{"formula": "CrPt₆V", "sg": "P6̄m2", "xc": "r²SCAN", "E_form [eV/atom]": -0.37}
{"formula": "PtRh₄Si₂", "sg": "R3̄m", "xc": "HSE06", "E_form [eV/atom]": -0.63}
{"formula": "AsBiGaLa", "sg": "C222₁", "xc": "HSE06", "remark": "doubtful: it includes the strain energy of another functional's geometry", "E_form [eV/atom]": -0.84}
{"formula": "MgLi2SiS4", "sg": "Aem2", "xc": "LDA", "E_form [eV/atom]": -1.11}
{"formula": "Al3SiCP2N", "sg": "P1", "xc": "r²SCAN+D3(BJ)", "remark": "doubtful: it includes the strain energy of another functional's geometry", "E_form [eV/atom]": -0.52}
{"formula": "Bi2Ge3S3Te3", "sg": "R3m", "xc": "r²SCAN+rVV10", "E_form [eV/atom]": -0.16}
{"formula": "MgAlB4", "sg": "P6/mmm", "xc": "HSE06", "remark": "doubtful: it includes the strain energy of another functional's geometry", "E_form [eV/atom]": -0.16}
{"formula": "Mn3Si", "sg": "P63/mmc", "xc": "PBEsol", "remark": "not the ground state", "E_form [eV/atom]": -0.27, "measured": "Mn3Si (Fm-3m): formation enthalpy = -137 kJ/mol (298 K)"}
{"formula": "Mo₂NbW", "sg": "Fm3̄m", "xc": "RPA@r²SCAN", "E_form [eV/atom]": -0.11}
{"formula": "Br₂Ca₃Fe₂O₅", "sg": "I4/mmm", "xc": "r²SCAN", "E_form [eV/atom]": -2.37}
{"formula": "Al₂CaP₂", "sg": "P6₃/mmc", "xc": "MACE-MPA-0 (machine-learned potential)", "E_form [eV/atom]": -0.74}
{"formula": "CdCu₂O₂Se₂Sr₂", "sg": "I4/mmm", "xc": "r²SCAN", "E_form [eV/atom]": -1.49}